DFT results

monoclinic HfO2 in P21/c, nearest-neighbor Cu_i–C_O pair, charge 0, spin 1/2, on the O site with 4 Hf at a mean 2.20 Å, about C1 symmetry, nucleus: Hf with 6 O at 2.04 to 2.25 Å and 1 C at 2.33 Å, 2.33 Å from the atom with the most spin by HSE06 (remark: hardly checked against measurements for such a metal; the isotropic part lacks core polarization) => ¹⁷⁷Hf isotropic hyperfine parameter a_iso 93.8 MHz, ¹⁷⁷Hf dipolar HFC A_dip (A∥ = A_iso + 2A_dip) 13.7 MHz